First-principles data

| crystal | symmetry | system | functional | remark | result |
|---|---|---|---|---|---|
| β-Ga2O3 | C2/m | Pb-for-Ga substitution (PbGa), Ga site with 6 O ligands, mean bond length 2.00 Å, net spin moment 1 μB when the charge is 0 and 0 μB when it is -1 | DFT-HSE06 | one charge is never the lowest (negative U); such barriers missed their lab check, and real ones can be far lower | electron capture barrier E_b (classical, CCD, initial charge state q = 0) 0.01 eV; Marcus barrier for electron capture in charge state 0 0.01 eV |
| short-circuited capacitor of tetragonal P4mm PbZr0.5Ti0.5O3(001) with Ni-terminated NiAl(001) electrodes | - | 16 cation planes thick, ending in (Zr,Ti)O2 below and PbO above, ordered alloy, CsCl-type NiAl strained to fit the film, abrupt single-domain model, at the bottom electrode | PBEsol with a finer k-mesh on r2SCAN+rVV10 geometries | the same calculation in r2SCAN+rVV10 missed its lab check; carriers spilled into the film in r2SCAN+rVV10, so barriers and fields reflect a pinned band edge, not the interface; includes any change in the interface's bonding | Φ_n(P away from electrode) − Φ_n(P toward electrode) 1.36 eV |
| initially adsorbate-free TiN(100) slab with Cl added at an areal density of 16.8 nm⁻² | - | recoil ejection of TiCl3 from the surface, entire TiCl3 fragment knocked perpendicularly away from the surface, initially held by 3 Ti–Cl bonds with its Ti atom 1.69 Å lower than the highest atom, lateral cell area 0.71 nm², 0 K | r2SCAN molecular dynamics | not checked against measurements | outward E_kin of TiCl3 after escape (estimate for 4.29 eV recoil) 1.69 eV |
| monoclinic HfO2 | - | Cu–Sr complex (Cu_{i}–Sr_{Hf}), charge +2, spin 1/2, about C1 symmetry, nucleus: Hf with 7 O at 2.03 to 2.26 Å, 3.12 Å from the atom with the most spin | DFT-HSE06 | the isotropic part lacks core polarization | ¹⁷⁷Hf Fermi contact hyperfine interaction -6.49 MHz; dipolar ¹⁷⁷Hf hyperfine coupling constant T (A∥ = a_iso + 2T) -0.31 MHz |
| Rh | Fm-3m | randomly placed Ti atoms on Rh sites, 12.0 per 100 lattice sites | DFT-PBEsol | - | rms displacement u_rms of atoms from their lattice sites 0.05 Å; max. principal strain vs. ideal crystal of equal volume, any cell, ±2 % points 0.2 % |
| bare CoSi2(111), ending in a Si-Co-Si trilayer | - | I atom (in HfI3; bonded to Hf, and to Si of the surface; one of 2 alike) of reacted HfI4 (split into HfI3 (on Co and Si) and I (on Co and Si)), coverage 0.91 per nm² | RPBE ΔSCF on r2SCAN+rVV10 geometries | its lab check passed, but had no case like this; other products may be lower | E_B(I 3d5/2) (E_F = 0, calibrated to one experimental line) 619.30 eV |
| otherwise H-covered InN(0001) | - | reaction C2H5* → H* + C2H4(g) (β-hydride elimination; the group's β H atom goes to the In atom that bore the alkyl) at two neighbouring top atoms (In-C2H5 and In-H), H on three top atoms in four, 1.30 nm² cell | r2SCAN+rVV10 | - | zero-point energy difference between transition state and initial state -0.03 eV; ZPE(separated products) − ZPE(initial state) -0.20 eV |
| layered hexagonal (held flat) AlN with Mg on 25% of the cation sites and Ta on 12.5% of the cation sites | - | clamped to the wurtzite phase's (0001) plane at -3% biaxial strain, one quasi-random Al30Mg12Ta6N48 cell | r2SCAN+rVV10 | - | mean Bader net atomic charge on aluminum 2.52 e; mean Bader net atomic charge on tantalum 2.51 e; mean Bader net atomic charge on magnesium 1.69 e; mean Bader net atomic charge on nitrogen -2.31 e |